Task: estimate the r²SCAN ΔSCF on r²SCAN+rVV10 geometries result for a surface Hf atom (bonded to 6 O, and to Cl of the adsorbate; 1.1 Å below the adsorbate-free surface's top heavy atom) beside the adsorbed product of the step O-H* + O-HfCl3* → (O)2HfCl2* + HCl (earlier: HfCl4 binds at O-H and loses Cl as HCl) on hydroxylated (001) face of monoclinic-phase HfO2 bearing 7.6 bridging OH groups per square nanometer (adsorbate coverage of 0.95 per nm²) (remark: its lab check passed, but had no case like this; its calibration, in a metal, may not carry over; the product may have lower forms; less sure for a transition metal in a compound).
Answer: Hf 4f7/2 core-level binding energy (CLBE, from the surface's pre-adsorption vacuum level, aligned to one measured peak) 21.85 eV